DFT results

compound & space group & system & method & remark & result \\
\hline
Pt-Cu compound PtCu$_{6}$ & R-3m, no. 166 & (10-11) surface, film thickness 10.4 Å & MS-PBEl & - & density of states within about 0.2 eV of the Fermi energy 0.343 states/eV per atom \\
yttrium iridium silicide Y$_{2}$IrSi & Amm2, no. 38 & - & PBEsol & - & softest optical mode frequency at q = 0 (negative if unstable) 91.93 cm⁻¹ \\
Sr-Pt-Ni-Ga compound SrPtNiGa$_{2}$ & P4/nmm, no. 129 & V$_{Ga}^{0}$ center (4-fold site), calculated in a cell of 30 atoms & r2SCAN & - & density of states within about 0.4 eV of the Fermi energy 0.489 states/eV per atom \\
scandium bismuth oxide Sc$_{6}$BiO$_{12}$ & R-3, no. 148 & Bi$_{i}^{0}$ center, pure-element reservoirs, 38-atom supercell & HSE06 & doubtful: it includes the strain energy of another functional's geometry & E$_{f}$ -0.59 eV \\